Calculated properties

A neutral Mg vacancy (site 4 of 4) in tetragonal Mg₃Y₂ [P4/mmm] (40-atom cell) was studied in r2SCAN+SOC, where its density of states within about 0.4 eV of the Fermi level equals 0.831 states/eV per atom.
Within r2SCAN+rVV10, the (11-20) surface of MgCN2 [P63/mmc] (6.5 Å film) is found to have an electron affinity of 1.81 eV.
Ba2MgO3 [C2/c] was studied in WC, where its calculated smallest direct gap equals 3.644 eV.
Within v2-sregTM, D022 VPd₃ [I4/mmm] (remark: not the ground state) is found to have a net magnetic moment of 0.15 μB per atom.
The (110) surface of CaLa2Zn [P4mm] (10.3 Å film) was studied in DFT (PBEsol), where its surface energy equals 0.76 J/m².
Within DFT (PBEsol), a Se-on-Te substitution in a sheet of Li₂TeI₆ (1 in 7) is found to have an electron affinity of 4.46 eV.
Within DFT (PBEsol), orthorhombic Ca₂Ta₂₅C₂₇ [Immm] (close pair) is found to have a density of states within about 0.4 eV of the Fermi level of 0.296 states/eV per atom.
Within r2SCAN meta-GGA, a (100)-oriented surface of tetragonal LaRhAgGa₂ [P4/nmm] (6.5 Å film) is found to have a work function of 3.67 eV.
A substitutional Pd dopant in α-Ge (1 in 54) was studied in r2SCAN meta-GGA, where its lattice constant a equals 5.674 Å, its mean distance from the doped site to its 4 nearest neighbours equals 2.419 Å and its change in volume per atom equals 0.010 %.
The (110) surface of Sr3Al2Ge4 [C2/m] (11.8 Å film) was studied in optB88-vdW (remark: doubtful: it includes the strain energy of another functional's geometry), where its surface energy equals 0.83 J/m².
Within HSE06 hybrid DFT, a (11-20)-oriented surface of trigonal Al₄PAsSb₂ [P3m1] (4.1 Å film) is found to have an ionization potential of 5.92 eV.
A S-on-C substitution in trigonal Mo₂PtC [P-3m1] (1 in 9) was studied in r2SCAN+SOC (remark: doubtful: it includes the strain energy of another functional's geometry), where its substitution energy equals 1.98 eV.